Task: estimate the DFT (PBE) result for the Ni-Ga-Zn compound NiGaZn$_{2}$ in P4/mmm.
Answer: mean atomic volume 14.4 Å³/atom

Task: estimate the DFT (PBEsol) result for PbMoO$_{3}$ (lead molybdenum oxide) in Pm-3m (on the lattice of PbBiO3).
Answer: bulk modulus B 51 GPa

Q: What does PBE+U give for FeNi2As2O9 in P1?
A: The mean atomic volume is 14.2 Å³/atom.

Task: estimate the DFT (PBEsol) result for WMoC$_{2}$ (tungsten molybdenum carbide) in P6$_{3}$/mmc (-1.5% biaxial strain in the (0001) plane).
Answer: out-of-plane strain normal to (0001) 0.680 %